DFT results

ZnGeN2 (space group I-42d)
functional: r2SCAN meta-GGA
Zn root mean square displacement (1D RMSD) at 298 K: 0.070 Å
Ge root mean square displacement (1D RMSD) at 298 K: 0.055 Å
N root mean square displacement (1D RMSD) at 298 K: 0.064 Å

NdTeCl (space group P4/nmm)
functional: HSE06 hybrid DFT
undoped Seebeck coefficient α at 600 K (scattering rate ∝ DOS): -642 μV/K
undoped Seebeck coefficient α at 900 K (scattering rate ∝ DOS): -466 μV/K